formula & symmetry & theory & long-time d-shell moment in the paramagnet (maximum over sites) [Bohr magnetons] & largest instantaneous d-shell magnetic moment [Bohr magnetons] & quasiparticle mass enhancement \\
\hline
hcp Pd & P6$_3$/mmc, no. 194 & PBEsol+DMFT & 0.137 & 0.732 & 1.294 \\